| Compound | Space group | Case | Functional | Result |
|---|---|---|---|---|
| MgTa₂S₄ | Imm2, No. 44 | 16 GPa | HSE06 | longest distance from Mg to its first shell of neighbours 2.472 Å; change in volume -11.31 % |
| LiH₂I | P2₁/m, No. 11 | -0.75% (001) biaxial strain | revPBE0 | calculated smallest direct gap 6.680 eV |
| calcium difluoride (CaF₂) | P4₂/mnm, No. 136 | - | MS-B86bl | hole mass (harmonic mean over directions) 4.772 m_e |
| Li₈SnSiO₈ | Amm2, No. 38 | - | RS-DDH | calculated band gap 6.74 eV |
| H₃Se₂ | P1, No. 1 | 2 GPa | HSE06+D3 | electron effective mass 0.38 electron masses |
| Au4Hf2Se5S | Pm | - | LDA | calculated band gap 0.00 eV |
| Na₂TlNbO₄ | I4̄2m, No. 121 | - | MACE-MPA-0+D3(BJ) (machine-learned potential) | elastic constant C11 82.42 GPa; elastic constant C12 30.47 GPa; elastic constant C13 32.67 GPa; elastic constant C33 34.62 GPa; elastic constant C44 -18.37 GPa |
| Li₃PSSe₃ | Cm, No. 8 | - | PBEsol | density 3.087 g/cm³; mean distance to the nearest neighbour 2.256 Å; lattice constant a 8.245 Å; lattice constant b 8.295 Å; lattice constant c 6.465 Å; β of the conventional cell 128.7 ° |